Calculated properties

Crystal, Case, Method, Remark, avg. ESP at upper-layer atoms minus avg. ESP at lower-layer atoms [mV]
a bilayer of α-In2Se3-type Al2Se3 (fourfold side down) on α-In2Se3-type Al2Se3 (fourfold side up) in AcBbA BcCaB stacking, "sites lettered from the bottom, anions in capitals", HSE06 on r2SCAN+rVV10 geometries, not checked against measurements, 4.8
a bilayer of α-In2Se3-type In2Te3 (fourfold side down) on α-In2Se3-type In2Te3 (fourfold side up) in AcBbA BcCaB stacking, "sites lettered from the bottom, anions in capitals", HSE06 on r2SCAN+rVV10 geometries, "not checked against measurements; a layer's own planes slip at some shifts, so it may keep its form only by symmetry", -29.7
parallel bilayer of GaSe-type GaTe in AbbA BccB stacking, "sites lettered from the bottom, anions in capitals", rev-vdW-DF2 with spin-orbit coupling, not checked against measurements, -52.4